GGA-PBEsol predicts that Rb2MnF4 in I4/mmm has a volume of 17.4 Å³ per atom.